crystal  space group  case  theory  germanium heat of solution [eV]  Ge solution enthalpy at saturation [eV]  relaxation volume of the Ge solute [Å3]
HfZrC2  P4/mmm  dilute Ge solute  r2SCAN  1.69  2.80  13.3